EuY7Si7O24(PO4) [P1] by r²SCAN => mean atomic volume 13.1 A^3/atom
ordered Ga0.5Al0.5Sb [P-4m2], (112) surface by r²SCAN (remark: on (112), with the saddle 0.12 eV below the gas) => r2SCAN NH3(g) dissociative chemisorption barrier 0.00 eV